First-principles data

LaTi2Si2N (No. 139) | DFT (PBEsol) | intraband plasma frequency ω_p (isotropic average) 3.303 eV | ħω_p,ab 3.115 eV | unscreened plasma frequency along c 3.650 eV | ρ_0λ averaged over transport directions 14.78 10⁻¹⁶ Ω m² | resistivity–mean free path product in the basal plane 15.96 10⁻¹⁶ Ω m² | c-axis resistivity scaling figure of merit (ρ_0λ) 12.88 10⁻¹⁶ Ω m²
Sc3Pd2Cu intermetallic (No. 123) | r2SCAN meta-GGA | intraband plasma frequency ω_p (isotropic average) 5.598 eV | ħω_p,ab 5.993 eV | unscreened plasma frequency along c 4.710 eV | ρ_0λ averaged over transport directions 9.440 10⁻¹⁶ Ω m² | resistivity–mean free path product in the basal plane 8.313 10⁻¹⁶ Ω m² | c-axis resistivity scaling figure of merit (ρ_0λ) 12.95 10⁻¹⁶ Ω m²
CoIn4 intermetallic (No. 221) | DFT (PBEsol) | intraband plasma frequency ω_p (isotropic average) 4.545 eV | ρ_0λ averaged over transport directions 15.87 10⁻¹⁶ Ω m² | polycrystalline Poisson's ratio ν (Hill average) 0.339 | polycrystalline longitudinal sound velocity 3.634 km s⁻¹ | transverse sound velocity v_t of the polycrystalline aggregate 1.794 km s⁻¹ | θ_D from elastic constants 208.6 K
BaAgAl2Si (Imm2), on the lattice of BaMgAl2Si | DFT (PBEsol) (remark: doubtful) | intraband plasma frequency ω_p (isotropic average) 3.826 eV | ρ_0λ averaged over transport directions 23.32 10⁻¹⁶ Ω m²
yttrium ruthenium telluride (Y2RuTe) (No. 166) | DFT (PBEsol) | intraband plasma frequency ω_p (isotropic average) 1.558 eV | ħω_p,ab 1.431 eV | unscreened plasma frequency along c 1.784 eV | ρ_0λ averaged over transport directions 61.92 10⁻¹⁶ Ω m² | resistivity–mean free path product in the basal plane 58.35 10⁻¹⁶ Ω m² | c-axis resistivity scaling figure of merit (ρ_0λ) 70.56 10⁻¹⁶ Ω m²
AlB2-type ZrB2 (P6/mmm), +1.5% shear strain between [0001] and [1-100] | DFT (PBEsol) (remark: doubtful) | intraband plasma frequency ω_p (isotropic average) 4.486 eV
IrCu3 intermetallic (No. 221) | DFT (PBEsol) | intraband plasma frequency ω_p (isotropic average) 5.180 eV | ρ_0λ averaged over transport directions 8.278 10⁻¹⁶ Ω m² | polycrystalline Poisson's ratio ν (Hill average) 0.362 | polycrystalline longitudinal sound velocity 4.835 km s⁻¹ | transverse sound velocity v_t of the polycrystalline aggregate 2.251 km s⁻¹ | θ_D from elastic constants 328.9 K
Mg4IrCu intermetallic (No. 97) | r2SCAN meta-GGA (remark: doubtful) | intraband plasma frequency ω_p (isotropic average) 2.565 eV | ħω_p,ab 2.525 eV